{"compound": "tetragonal BaSr8Ca4(1 0 0) surface", "space_group": "I4/m", "system": "slab thickness = 14.8 Å", "method": "optB88-vdW", "remark": "doubtful: it includes the strain energy of another functional's geometry", "surface energy [J/m2]": 0.47}
{"compound": "trigonal Sc7Hf2", "space_group": "P-31m", "method": "HSE03", "density of states within about 0.4 eV of the Fermi level [states/eV per atom]": 1.265}
{"compound": "Ca4MgTe5", "space_group": "R-3m", "system": "(11-20) surface, 8.8 Å film", "method": "PBEsol", "ionization potential [eV]": 4.49}
{"compound": "IrGe4", "space_group": "Ccce", "system": "(001) surface, 8.5 Å film", "method": "optB88-vdW", "remark": "doubtful: it includes the strain energy of another functional's geometry", "surface energy [J/m2]": 1.12}
{"compound": "orthorhombic K3NbO2S2(1 1 0) surface", "space_group": "Fmm2", "system": "slab thickness = 6.9 Å", "method": "HSE06", "surface energy [J/m2]": 0.26}
{"compound": "Fe2Ir", "space_group": "C2/m", "system": "(001) surface, 17.5 Å film", "method": "LDA", "magnetic moment [μB/atom]": 1.87}
{"compound": "hexagonal Fe6CSi2", "space_group": "P-62m", "method": "PBEsol+DMFT", "largest lasting moment of a d shell in the paramagnet [μB]": 1.438, "largest instantaneous moment of a d shell [μB]": 2.093}
{"compound": "orthorhombic Ca2Pt2Cd(0 1 0) surface", "space_group": "Immm", "system": "slab thickness = 5.8 Å", "method": "BEEF-vdW", "remark": "doubtful: it includes the strain energy of another functional's geometry", "surface energy [J/m2]": 0.90}
{"compound": "Rb4MnBr6", "space_group": "R-3c", "system": "neutral Br vacancy, 44-atom cell, from the pure elements", "method": "r2SCAN", "formation energy [eV]": 4.14}
{"compound": "cubic HfVCo4", "space_group": "F-43m", "method": "HSE06", "density of states within about 0.4 eV of the Fermi level [states/eV per atom]": 0.419, "spin polarisation near the Fermi level [%]": -21.82, "largest spin moment on one atom [μB]": 1.684}
{"compound": "NbNiSi", "space_group": "P4/nmm", "system": "(100) surface, 8.8 Å film", "method": "r2SCAN+rVV10", "surface energy [J/m2]": 3.16}
{"compound": "hexagonal Nb4InC2P", "space_group": "P-6m2", "system": "Cl_P center, 1 of 4 replaced", "method": "rev-vdW-DF2", "density of states within about 0.4 eV of the Fermi level [states/eV per atom]": 0.431}
{"compound": "monoclinic BaAgInP2(1 0 0) surface", "space_group": "C2/m", "system": "slab thickness = 12.9 Å", "method": "r2SCAN+D4", "electron affinity [eV]": 3.09}
{"compound": "orthorhombic ordered W0.75Mo0.25Ru3", "space_group": "Pmm2", "system": "V_W⁰ center (site 3 of 3), supercell size: 32 atoms, reference: pure elements", "method": "BEEF-vdW", "remark": "doubtful: it includes the strain energy of another functional's geometry", "formation energy [eV]": 2.95}
{"compound": "rhombohedral Li2AgBiCl6", "space_group": "R3", "system": "Ti_Bi center, 1 of 4 replaced", "method": "r2SCAN", "net spin moment of the cell [μB]": 1, "largest spin moment on one atom [μB]": 0.890}
{"compound": "monoclinic SrAgCrTe3(0 1 0) surface", "space_group": "P21/m", "system": "slab thickness = 8.4 Å", "method": "PBEsol+DMFT", "largest lasting moment of a d shell in the paramagnet [μB]": 3.595, "largest instantaneous moment of a d shell [μB]": 3.789}